Computed values

| Formula | Space group | Functional | Remark | ΔH_mix relative to LiZnP (F-43m) and LiZnAs (F-43m) [meV atom⁻¹] |
|---|---|---|---|---|
| Zn2Li2AsP | P-4m2 | WC | doubtful: it includes the strain energy of another functional's geometry | 4.620 |
| Zn4Li4AsP3 | P-43m | HSE06 | doubtful: it includes the strain energy of another functional's geometry | 3.450 |